At the PET-MAD-S 1.6 (machine-learned potential) level, tetragonal CaLa$_4$Te$_5$ (I4/mmm) shows a formation energy of -1.85 eV/atom.

At the r2SCAN+D3(BJ) level, a 2D form of monoclinic MgCd$_2$Cl$_6$ (C2/m) (3L) shows a calculated smallest direct gap of 4.634 eV.

At the HISS level, tetragonal Ag$_3$Cu$_2$ (P4/mmm) shows a calculated band gap of 0.00 eV.

According to BEEF-vdW, a Li-on-Cr substitution (Li$_{\mathrm{Cr}}$) in L12-ordered CrPt$_3$ (substitution level 1/8) (remark: doubtful: it includes the strain energy of another functional's geometry) has a substitution energy of -0.59 eV.

According to PET-MAD-S 1.6 (machine-learned potential), AuCuIn (I4/mmm) has a lowest optical phonon at the zone centre (negative if imaginary) of 42.40 cm⁻¹.

According to DFT (PBEsol), ZrMoSi (Pnma) has a volume of 16.5 Å³/atom.

At the r2SCAN meta-GGA level, a neutral Ca vacancy in Ca2Ni3AgSb4 (P-4m2) (30-atom cell) shows a density of states within about 0.4 eV of the Fermi level of 0.524 states/eV per atom.

At the PBEsol+D3 level, orthorhombic K$_4$Au$_4$SeS$_7$ (Imm2) (remark: doubtful: it includes the strain energy of another functional's geometry) shows a formation energy of -0.59 eV/atom.

At the HSE06 hybrid DFT level, a neutral La-on-Au antisite (site 2 of 3) in LaAu6 (C2/c) (28-atom cell) shows a density of states within about 0.4 eV of the Fermi level of 0.322 states/eV per atom.

According to RPA@r2SCAN, cubic Pd$_3$PtCu$_4$ (Im-3m) has a formation energy of -0.18 eV/atom.

According to HSE06 hybrid DFT, the (1 1 0) face of B2 ScPt (13.8 Å thick) has a calculated band gap of 0.00 eV. Experiment gives bulk ScPt (CsCl type, Pm-3m) a band gap of 0 eV (a metal, no gap).

According to DFT-LDA, tetragonal La$_5$SnTe$_4$ (I4/m) has a calculated band gap of 0.00 eV.

At the mBEEF level, a neutral Te vacancy (site 1 of 4) in TiMo3Te8 (P-6m2) (36-atom cell, from the pure elements) (remark: doubtful: it includes the strain energy of another functional's geometry) shows a formation energy of 2.04 eV.

According to DFT-LDA, a neutral vacant In site (Vac$_{\mathrm{In}}$) (6-fold site) in monoclinic BaIn$_4$Sb$_2$ (C2/m) (periodic cell with 28 atoms) (remark: doubtful: the average over energy may be far from the value at the Fermi level itself, and can even change the other way) has a density of states within about 0.4 eV of the Fermi level of 0.413 states/eV per atom.

At the rev-vdW-DF2 level, Ba2AuIn4Ge3 (P-4m2) shows a formation energy of -0.39 eV/atom.

According to DFT (PBEsol), a C-on-B substitution (C$_{\mathrm{B}}$) (site 6 of 8) in orthorhombic Fe$_5$Co$_3$B$_8$ (Pmm2) (with 12.5% carbon) (remark: doubtful) has a lattice constant a of 2.822 Å, a lattice constant b of 2.998 Å, a lattice constant c of 14.36 Å, a mean distance from the doped site to its 2 nearest neighbours of 1.818 Å and a change in volume per atom of -0.842 %.

At the HSE06+D3 level, monoclinic Sn$_2$PtS$_4$Se$_2$ (Cm) shows a volume of 23.0 Å³/atom.

At the HSE12 level, the (1 0 0) face of orthorhombic Sc$_2$Se (Pnma) (3.6 Å thick) (remark: doubtful) shows a calculated smallest direct gap of 0.495 eV.

According to PET-MAD-S 1.6 (machine-learned potential), the (11-20) face of hexagonal IrPd$_5$ (P-6m2) (5.5 Å thick) has a surface energy of 1.91 J/m2.

At the r2SCAN meta-GGA level, SrPtCuAs2 (P4/nmm) shows a calculated band gap of 0.00 eV.

At the r2SCAN meta-GGA level, the (1 0 0) face of orthorhombic Y$_3$Rh (Pnma) (10.6 Å thick) shows a mean distance to the nearest neighbour of 2.753 Å, a distance between the film's outermost nuclei of 9.785 Å and a shortest distance between two atoms of 2.599 Å.

At the AM05 level, Br substituting for Te in La3Te4 (I-43d) (1 in 16) (remark: doubtful: it includes the strain energy of another functional's geometry) shows a substitution energy of 0.00 eV.

At the DFT (PBEsol) level, Ga substituting for Zn (site 1 of 3) in Ba2PdZn4Ge3 (C222) (1 in 12) shows a lattice constant a of 6.301 Å, a lattice constant b of 6.327 Å, a lattice constant c of 10.37 Å, a mean distance from the doped site to its 4 nearest neighbours of 2.629 Å and a change in volume per atom of 0.451 %.

According to r2SCAN meta-GGA, a Ge-on-Bi substitution (Ge$_{\mathrm{Bi}}$) in cubic NaBi$_2$ (Fd-3m) (substitution level 1/16) (remark: doubtful) has a density of states within about 0.4 eV of the Fermi level of 0.250 states/eV per atom.